DFT results

compound & symmetry & system & functional & remark & result \\
\hline
MnAu$_6$Cd$_2$ & No. 12 & - & LDA & not the ground state & electronic density of states near the Fermi level (within about 0.4 eV) 0.298 states/eV per atom; spin polarization ratio near the Fermi energy -8.27 %; highest spin moment of any atom 4.026 μ_B \\
Pt$_3$Au$_{12}$Ag & No. 123 & Ga-for-Au substitution (Ga$_{\mathrm{Au}}$) (site 4 of 5), 1 in every 24 substituted & HISS & - & electronic density of states near the Fermi level (within about 0.4 eV) 0.210 states/eV per atom \\
δ-Al$_3$Ni$_2$ & No. 164 & Fe-for-Al substitution (Fe$_{\mathrm{Al}}$) (11-fold site), 1 in every 18 substituted & SCAN & - & electronic density of states near the Fermi level (within about 0.4 eV) 0.326 states/eV per atom; spin polarization ratio near the Fermi energy -5.51 %; total magnetic moment per cell 3.855 μ_B; highest spin moment of any atom 3.207 μ_B \\
Fe$_2$Si & No. 164 & Sb-for-Si substitution (Sb$_{\mathrm{Si}}$), x_Sb = 25% & SCAN+rVV10 & - & electronic density of states near the Fermi level (within about 0.4 eV) 0.607 states/eV per atom; spin polarization ratio near the Fermi energy -37.98 %; total magnetic moment per cell 16.73 μ_B; highest spin moment of any atom 2.760 μ_B \\
Ta$_2$Mo$_2$C$_3$ & No. 2 & neutral Ta-on-Mo antisite (Ta$_{\mathrm{Mo}}$), 28 atoms/cell & HSE12s+SOC & - & electronic density of states near the Fermi level (within about 0.4 eV) 0.302 states/eV per atom \\
C15 TaCr$_2$ & - & Ag-for-Ta substitution (Ag$_{\mathrm{Ta}}$), 1 in every 8 substituted & GAM & - & electronic density of states near the Fermi level (within about 0.4 eV) 0.918 states/eV per atom \\
Sc$_4$As$_3$S & No. 65 & - & PBEsol & - & electronic density of states near the Fermi level (within about 0.4 eV) 0.256 states/eV per atom \\
Y3IrPtAgIn3 & P3 & Ni substituting for Pt, 1 in 6 & r2SCAN & - & electronic density of states near the Fermi level (within about 0.4 eV) 0.534 states/eV per atom \\
PdAu$_2$Zn$_5$ & No. 12 & In-for-Pd substitution (In$_{\mathrm{Pd}}$), 1 in every 4 substituted & HISS & - & electronic density of states near the Fermi level (within about 0.4 eV) 0.189 states/eV per atom \\
Ru$_2$CoNi$_2$Al$_3$ & No. 160 & - & HSE06 & - & electronic density of states near the Fermi level (within about 0.4 eV) 0.327 states/eV per atom; spin polarization ratio near the Fermi energy -21.93 %; highest spin moment of any atom 2.304 μ_B \\
BaPt$_4$In$_6$ & No. 187 & neutral vacant In site (Va$_{\mathrm{In}}$) (12-fold site), 33 atoms/cell & SOGGA & - & electronic density of states near the Fermi level (within about 0.4 eV) 0.405 states/eV per atom \\
Ti$_2$Pt & No. 139 & Ag-for-Pt substitution (Ag$_{\mathrm{Pt}}$), 1 in every 9 substituted & PBEsol & - & electronic density of states near the Fermi level (within about 0.4 eV) 0.739 states/eV per atom \\